manganese solute at the Σ7 CSL symmetric tilt boundary (321)[-111] in fcc iridium (solute replacing Ir at 0.5 Å from the GB plane, coverage of 1 atom per 0.83 nm²) was studied in DFT-r2SCAN (remark: this method missed its lab check), where its segregation energy from a substitutional site in bulk Ir (negative if bound) equals 0.25 eV.